First-principles data

| Formula | Symmetry | System | Functional | Remark | Step dipole per period along the edge (positive values lower the work function) [D] |
|---|---|---|---|---|---|
| nickel (Ni) | Fm-3m | densely packed, square-faceted A step on the (111) facet, obtained from the unreconstructed stepped (335) surface with single-layer steps and 7.8 Å terraces | LDA on rescaled PBEsol geometries | such dipoles came out smaller than the few measured ones | 0.125 |
| rhodium (Rh) | Fm-3m | step edge parallel to [1-10] between (110) terraces, obtained from the unreconstructed stepped (3 3 -1) surface with single-layer steps and 5.7 Å terraces | RPBE on rescaled PBEsol geometries | such dipoles came out smaller than the few measured ones | -0.069 |
| titanium nitride (TiN) | Fm-3m | close-packed A-type step (square microfacet) on the Ti-terminated (111) surface, single-layer unreconstructed step on the (335) vicinal, terrace width 9.5 Å, second most stable termination in PBEsol at mid-range chemical potentials, lowest-CN site Ti (CN = 3), ΔN_N = +0.33 per period relative to the stoichiometric crystal and terraces | r²SCAN+rVV10 on rescaled PBEsol geometries | run without spin, though a magnetic state lies lower; such dipoles came out smaller than the few measured ones | 0.495 |